Computed values

formula, space group, system, functional, energy relative to the Fm-3m order [meV/atom]
MgZrNi2, P4/mmm, P4/mmm order with 67% unlike pairs, PET-OMat-S (machine-learned potential), 74.39